DFT results

When a Cd atom occupying a Ga lattice site adjacent to a Cd atom occupying a Ga lattice site in wurtzite gallium nitride in P63mc (charge -1, spin 1/2, about Cs symmetry, nucleus: Ga with 4 N at 1.92 to 1.96 Å, 5.04 Å from the atom with the most spin, mean of 2 alike) is calculated with HSE (remark: the isotropic part lacks core polarization), the gallium-69 contact hyperfine constant is -10.2 MHz and the dipolar hyperfine coupling T(⁶⁹Ga) (A∥ = A_iso + 2T) is 1.06 MHz.
When a Ca atom occupying a Ga lattice site adjacent to an interstitial H atom in monoclinic gallium(III) oxide (charge +1, spin 1/2, on the Ga site with 6 O at a mean 2.00 Å, about C1 symmetry, nucleus: Ga with 6 O at 1.94 to 2.07 Å, 4.39 Å from the atom with the most spin) is calculated with DD-PBE0 on HSE06 geometries (remark: the isotropic part lacks core polarization), the gallium-69 contact hyperfine constant is -9.01 MHz and the dipolar hyperfine coupling T(⁶⁹Ga) (A∥ = A_iso + 2T) is 0.76 MHz.